At the r²SCAN on r²SCAN+rVV10 geometries level, (La_Zr, V_O) defect pair at the 180° domain wall parallel to (010) in the polar orthorhombic Pca2₁ phase of ZrO2 (no sign change of the tetragonal X_2⁻ mode, polar layers in register, net charge +1, defect at fractional positions (0, 0, 0) and (-0.25, -0.25, -0.25) of the nonpolar parent, O site with CN = 3, wall area 54 Å² per defect, wall migration by the shift-inside path (O stays in its cation tetrahedron)) (remark: not checked against measurements) shows a pristine-wall migration barrier for the same area of wall of 0.056 eV. According to r2SCAN, an O atom (bonded to 2 In, 1 Ga and 1 Zn at 1.93 to 2.28 Å) in a-InGaZnO4 model prepared by cooling at 270 K/ps (non-defective cell, melt-quench realization 8) (remark: such values missed their lab check; a learned potential made the glass) has a ¹⁷O quadrupolar coupling constant C_Q of 5.10 MHz and a η_Q of 0.19. At the binary-encounter-Bethe (BEB) theory on Hartree-Fock orbitals with an ωB97M-V threshold level, gaseous Mo(NtBu)2F2 (name: bis(tert-butylimido)difluoromolybdenum) (remark: not checked against measurements; Hartree-Fock's electronic state may differ from DFT's) shows a maximum total electron-impact ionization cross section of 28.8 Å² and an incident electron energy at maximum ionization cross section of 84 eV. According to r²SCAN-D4//ωB97X-D3(BJ), the gas-phase dissociative ionization e⁻ + SiPhF2 → SiF2⁺ + Ph + 2 e⁻ (remark: not checked against measurements) has a reaction threshold energy from thermochemistry at 0 K of 12.76 eV. At the PBE0-D3(BJ)//ωB97X-D3(BJ) level, the TiCl3⁻ + NCO channel of dissociative attachment to TiCl3(NCO) in the gas phase (remark: not checked against measurements) shows a reaction threshold energy from thermochemistry at 0 K of 1.94 eV. According to rev-vdW-DF2//r²SCAN+rVV10, Al(NMe2)3 adsorbed on Si(100)-(2×1), with one OH and one H on each dimer, and every OH on the same side of the row (coverage 0.85 per nm², reacted: AlC6H19N3 (with H from the surface, on O)) (remark: not checked against measurements; counts from the monomer, though the vapour can be largely dimers; other products may be lower) has a ΔE_ads, reactive, from the gas phase (exothermic < 0) of -2.86 eV. At the PBEsol level, anti-site disordering in orthorhombic TiSi (titanium monosilicide) (#62) (long-range atomic order 0.90, ordered limit 1, random limit 0) shows an RMS atomic displacement from lattice sites of 0.19 angstrom and a largest principal strain against the perfect crystal at equal volume (in any cell, uncertain by up to 2 points) of 1.4 %. According to optB88-vdW//rev-vdW-DF2, the reaction Co(CO)(NO)* → Co(NO)* + CO* on Co/Si-terminated CoSi2(110) (remark: this method puts whole depositions too far uphill) has a reaction energy with each species adsorbed separately of -0.64 eV. According to r²SCAN+rVV10, the reaction La* + Al(CH3)3(g) → [1 Al in La's place]* + La(CH3)3(g) at a top La atom (originally bonded to 6 O) on bare hexagonal La2O3(0001) (1.20 nm² cell) (remark: not checked against measurements) has a conversion-step reaction energy (negative = exothermic) of 4.03 eV. According to PBEsol on HSE06 geometries, Sb on Hf's site in HfZrO4 (Pc) (polar orthorhombic phase, Hf and Zr in alternate (001) planes, charge -2, spin 1/2, about C1 symmetry, nucleus: O with 2 Zr at 2.04 to 2.18 Å and 1 Sb at 2.09 Å, 4.76 Å from the atom with the most spin) (remark: this charge is never the stable one; a lower, rearranged state exists) has a ¹⁷O A_iso of -13.0 MHz, a ¹⁷O anisotropic hfi parameter (A∥ − a)/2 of -1.32 MHz, an e²qQ/h for ¹⁷O of -3.26 MHz and a Voronoi spin population of the atom of 0.011 electrons. According to r2SCAN, the I_1 stacking fault on (0001) in hexagonal CdS (cadmium sulfide) (#186) (ε_∥ = −2% (biaxial, in-plane, tension positive)) (remark: not checked against measurements) has a planar fault energy of 4.3 mJ/m². According to ωB97M-V//ωB97X-D3(BJ), the unimolecular dissociation pathway RuF(OH)⁻ → OH⁻ + RuF in vacuum (remark: not checked against measurements) has a D(0 K) of 4.00 eV. According to PBEsol on HSE06 geometries, a defect pair of an interstitial H atom and Al replacing Si in 4H-silicon carbide (4H polytype, charge -1, spin 1/2, on the quasi-cubic site of Si, about Cs symmetry, nucleus: Al with 4 C at 1.97 to 1.99 Å, part of the defect, 2.38 Å from the atom with the most spin) (remark: this charge is never the stable one) has a ²⁷Al C_Q of -1.27 MHz and a Voronoi spin population of the atom of 0.009 electrons. According to optB88-vdW//r²SCAN+rVV10, the reaction Ru(acac)2(CO)2 → Ru(acac)2(CO)* + CO (Ru(acac)2(CO)2 = bis(acetylacetonato)dicarbonylruthenium) on OH-terminated a-MoO3 (4.1 OH/nm²) as a model for molybdenum native oxide (A = 1.46 nm² per cell) (remark: not checked against measurements; one patch of a glass that a learned potential made) has an E(separated products) − E(separated reactants) of -0.34 eV. According to HSE06-D3(BJ)//r²SCAN+rVV10, the reaction N-H* + Ti(NMe2)4 → N-Ti(NMe2)3* + HNMe2 (Ti(NMe2)4 = tetrakis(dimethylamido)titanium) at a full inhibitor layer of acetic acid (bound by AcOH + NH2* → C2H3O2* + NH3; 4.3 per nm²), less one molecule per cell, on amorphous Si3N4 surface with 4.3 NH2 nm⁻² and 4.3 NH nm⁻² (A = 1.16 nm² per cell) (remark: not checked against measurements; its edge-sharing tetrahedra may be unusually reactive; one patch of a glass that a learned potential made; the slab has a lower form) has a reaction energy from the separated reactants to the adsorbed products of -0.21 eV and an E(separated products) − E(separated reactants) of -0.78 eV. At the harmonic transition-state theory on rev-vdW-DF2 level, the elementary step Al(N(CH3)2)3Br* → Al(N(CH3)2)2Br* + N(CH3)2* over the Al–Sc-terminated (111) surface of Al3Sc (remark: this method missed its lab check on barriers) shows a log₁₀ of the forward rate constant k_f (s⁻¹) at 200 °C of 7.5, a log₁₀ of the forward rate constant k_f (s⁻¹) at 300 °C of 8.6, a log₁₀ of the forward rate constant k_f (s⁻¹) at 400 °C of 9.3 and a log10 of the reverse rate coefficient in s⁻¹ per surface site at 300 °C, for unit coverages of the reacting species of 6.0. According to r²SCAN+rVV10, one Zn atom on free-standing monolayer 1T-ZrS2 with one S vacancy in the upper face (at the transition state for passing through) has an out-of-plane position relative to the sheet center plane of -0.28 angstrom, a Bader effective charge of Zn, positive for electron loss of -0.02 e, a Hirshfeld spin moment of Zn of 0.00 μ_B, a total magnetization of 0 μ_B, a shortest Zn-S distance of 2.40 angstrom and a shortest Zn-Zr distance of 2.56 angstrom. According to PBEsol, Mo self-diffusion along the coincidence interface of Mo(110) with Ru(0001) (matched at 15:16 surface cells, rotated by 24.7°, Ru strained by 3% and 0.9%) (remark: the same calculation in r2SCAN missed its lab check; an idealized interface; metastable, as the host can rebuild around the defect) has a formation energy of the Mo self-interstitial atom (SIA) of 2.83 eV. According to r²SCAN+rVV10, wurtzite GaN co-doped with Mg (8.33% of cation sites) and Zr (8.33% of cation sites) ((0001) film, biaxial strain ε = +2%, one quasi-random cation arrangement in a Ga40Mg4Zr4N48 cell) (remark: not checked against measurements) has an open-circuit LA velocity along c, v_L^D of 7.38 km/s. According to BEEF-vdW on rev-vdW-DF2 geometries, an ordered monolayer of the thiol C8H18S (R-SH → RS* + ½ H2, R = octyl) on bare Ir(111) (5.24 molecules per nm², 1 per cell) (remark: not checked against measurements; a thicker slab probably binds a little more strongly) has a monolayer formation energy per molecule from the uncoated substrate and the vapor (negative values favorable) of -1.79 eV. According to optB88-vdW//rev-vdW-DF2, PtF4 adsorbed on Si-terminated PtSi(011) (axes b < a < c) (remark: the same calculation in rev-vdW-DF2 missed its lab check) has a surface binding energy of the adsorbate, E_b (negative if bound) of -5.65 eV and an E_f [reference phases: Pt(s), HF(g), H2(g)] of -0.12 eV. At the ωB97X-D3(BJ) level, gaseous PhEt (name: ethylbenzene) shows a q_Hirshfeld(CH3 group) of 0.01 e, a q_Hirshfeld(CH2 group) of 0.02 e, a Hirshfeld atomic charge of the C with no bonds to H of -0.01 e and a Hirshfeld charge on each CH group of -0.01 e. According to rev-vdW-DF2, H-precovered Mo(321) (13.5 H per nm²) with adsorbed H2 (in-plane cell area 1.11 nm²) has a net atoms-in-molecules (AIM) charge of the adsorbate of -0.08 e, an adsorption-induced work function change of -0.23 eV and a highest harmonic wavenumber of the adsorbate of 3001 cm^-1. According to RPBE//r²SCAN+rVV10, the reaction HF(g) → HF(surface, split or whole) on OH/H2O-terminated GaN(0001) (3:1, one ligand on every top Ga) after HF adsorption at 1.0 nm⁻² (surface area of 1.05 nm² per cell) (remark: not checked against measurements; the polar slab has an unscreened field; the starting surface has a lower form) has a mean ΔE_rxn from zero up to this coverage of -0.82 eV.